KBa2Al2F11 in I4/mmm, (101) surface; DFT (r2SCAN); surface formation energy 0.4 J m⁻²
orthorhombic scandium(III) sulfide in Fddd, Zn incorporated on the Sc sublattice; the study of a defect (r2SCAN, along one configuration coordinate); defect emission linewidth (FWHM) at room temperature 0.42 eV; HR factor of the defect 18.7
Ta2CN in P4/mmm; DFT (r2SCAN); mass per unit volume 14.84 g/cm3; formation energy with respect to competing phases 177 meV/atom; E_coh 7.89 eV/atom; Fermi-level density of states 0.36 per eV per atom
triclinic Y7Cu3Te12 in P1; hybrid DFT (HSE06); theoretical Eg 1.0 eV
tetragonal LiBiS2 in I4_1/amd; r2SCAN+rVV10; cell volume per atom 21 Å³ per atom
monoclinic SbSi2Te4 in C2/m; r2SCAN+rVV10; shear modulus of elasticity 20 GPa; modulus of elasticity 52 GPa
La4Ir6O19 in I23; DFT (r2SCAN); bulk elastic modulus 137 GPa
monoclinic Bi2ZnO4 in C2/m; r2SCAN+rVV10; formation energy from the elements -1.4 eV/atom
(10-12)-oriented hexagonal VCrB4 surface in P6/mmm, slab: large; learned potential, on a structure that it relaxed and DFT didn't; hydrogen adsorption energy predicted by a machine-learning interatomic potential on a structure optimised by the potential rather than by DFT -0.49 eV; sulfur adsorption energy predicted by a machine-learning interatomic potential on a structure optimised by the potential rather than by DFT -2.06 eV; E_ads(H) − E_ads(S) from an MLIP (MLIP-relaxed structure, no DFT relaxation) 1.57 eV
trigonal SrCu2GeS4 in P3_221; hybrid DFT (HSE06); theoretical lowest direct bandgap 2.45 eV
monoclinic Au8In3Sn in Cm; DFT (r2SCAN); shear modulus of elasticity 12 GPa; modulus of elasticity 34 GPa
α-quartz silica in P3_221, F incorporated on the O sublattice; r2SCAN, against HSE06's band edges; donor level below the CBM 2.56 eV; energy depth of the deepest F-related level 2.56 eV; acceptor level above the VBM 5.22 eV